Calculated properties

compound; symmetry; system; theory; remark; result
MoPt4Ni3; C2/m; -; DFT (PBEsol); doubtful: it relaxed to a cell whose proportions differ from the given one's by over 8%; "D(E) averaged from about 0.4 eV below to about 0.4 eV above EF 1.350 states/eV per atom; spin polarization near the Fermi level -9.85 %; largest on-site spin moment 0.272 Bohr magnetons"
tetragonal TiPt2Al; P4/mmm; -; DFT (LDA); -; D(E) averaged from about 0.4 eV below to about 0.4 eV above EF 0.724 states/eV per atom
Ti4MoWSe2Te10; Cm; -; r²SCAN+rVV10; -; "D(E) averaged from about 0.4 eV below to about 0.4 eV above EF 0.695 states/eV per atom; mixing enthalpy with respect to Cm Ti2MoSeTe5 and Cm Ti2WSeTe5 -0.198 meV per atom"
hexagonal Sr2NiCuSb2; P-6m2; point defect V_Sb⁰ (next to 3 Cu), 24-atom supercell; BEEF-vdW; doubtful; D(E) averaged from about 0.4 eV below to about 0.4 eV above EF 0.488 states/eV per atom
triclinic ordered InAs0.375Sb0.625; P-1; -; DFT (LDA); -; D(E) averaged from about 0.4 eV below to about 0.4 eV above EF 0.547 states/eV per atom
hexagonal Mg3RhPd2Ga3; P-62m; -; revTPSS; -; D(E) averaged from about 0.4 eV below to about 0.4 eV above EF 0.382 states/eV per atom
Sc2Pd3Al; P-3m1; neutral Al-on-Pd antisite (next to 1 Al, 6 Pd and 7 Sc), 48-atom cell; hybrid DFT (HSE06); -; D(E) averaged from about 0.4 eV below to about 0.4 eV above EF 0.418 states/eV per atom
Hf2NiSi2; P4/mbm; -; BEEF-vdW; -; D(E) averaged from about 0.4 eV below to about 0.4 eV above EF 0.385 states/eV per atom
monoclinic Ge2Si3C3; Pm; point defect Ga_Ge (site 2 of 2), substitution level 1/8; GFN1-xTB (tight binding); -; D(E) averaged from about 0.4 eV below to about 0.4 eV above EF 0.147 states/eV per atom
Ta4AlC3 MAX phase; -; point defect F_C (site 2 of 2), 16.7% F doping; optB88-vdW; -; D(E) averaged from about 0.4 eV below to about 0.4 eV above EF 0.424 states/eV per atom
hexagonal InBi; P-6m2; point defect Sn_In, substitution level 1/18; DFT (r2SCAN); doubtful: the cells may differ in a second way, such as a distortion that only some of them made, so their differences needn't come from the stated change; D(E) averaged from about 0.4 eV below to about 0.4 eV above EF 0.478 states/eV per atom
Ba3Co4Ge4; I-43m; -; HISS; doubtful: a missing or small moment may come from starting with too little spin, or none; D(E) averaged from about 0.4 eV below to about 0.4 eV above EF 0.579 states/eV per atom